Calculated properties

1. HfO2/SiO2 on Si0.5Ge0.5(001) strained to Si, Si dangling bond (backed by two Si and one Ge) with added F (charge 0; 0.2 Å into the amorphous SiO2 from the Si0.5Ge0.5/SiO2 interface at the channel's upper face; nearest its centre are F at 0.8 Å, Si at 0.8 Å and Si at 2.8 Å) in a stack: PBEsol on HSE06 geometries (remark: atoms' shifts narrowly missed their lab check; one small model of the interface; the alloy is an ordered stand-in) defect-induced initial-state Ge 2p core-level shift for one atom 4.4 Å from the defect center 0.01 eV, defect-induced initial-state O 1s core-level shift for one atom 4.4 Å from the defect center -0.05 eV, defect-induced initial-state O 1s core-level shift for one atom 4.5 Å from the defect center -0.03 eV, defect-induced initial-state Si 2p core-level shift for one atom 4.5 Å from the defect center -0.04 eV
2. pseudomorphic Si0.5Ge0.5 on Si(001), Si vacancy (charge -2; 3.5 Å into the Si0.5Ge0.5 from the interface; nearest its centre are Si at 1.3 Å, Si at 2.1 Å and Ge at 2.1 Å) in a stack: PBEsol on HSE06 geometries (remark: atoms' shifts narrowly missed their lab check; one small model of the interface) defect-induced Ge 2p BE shift without final-state effects (one atom 3.9 Å from the defect center, lower signed value of the 2 site types there) -0.55 eV, initial-state contribution to the defect-induced Ge 2p binding-energy shift ΔEB of an individual atom 3.9 Å from the defect center (algebraically higher of 2 distinct shifts at that distance) -0.46 eV, defect-induced initial-state Si 2p core-level shift for one atom 3.9 Å from the defect center -0.55 eV, defect-induced initial-state Si 2p core-level shift for one atom 4.0 Å from the defect center -0.54 eV, defect-induced initial-state Ge 2p core-level shift for one atom 4.4 Å from the defect center -0.35 eV
3. GeO₂/Ge(001) stack (structure 2), Ge dangling bond (backed by two O and one Ge) with added F (charge 0; 1.7 Å into the amorphous GeO2 from the interface; nearest its centre are F at 0.9 Å, Ge at 0.9 Å and O at 2.1 Å) in a stack: PBEsol on HSE06 geometries (remark: atoms' shifts narrowly missed their lab check; one small model of the interface) defect-induced initial-state Ge 2p core-level shift for one atom 0.9 Å from the defect center 0.16 eV, defect-induced O 1s BE shift without final-state effects (one atom 2.1 Å from the defect center, lower signed value of the 2 site types there) 0.06 eV, initial-state contribution to the defect-induced O 1s binding-energy shift ΔEB of an individual atom 2.1 Å from the defect center (algebraically higher of 2 distinct shifts at that distance) 0.13 eV, defect-induced initial-state Ge 2p core-level shift for one atom 2.9 Å from the defect center 0.15 eV, defect-induced initial-state O 1s core-level shift for one atom 3.0 Å from the defect center -0.11 eV, defect-induced initial-state Ge 2p core-level shift for one atom 3.1 Å from the defect center -0.01 eV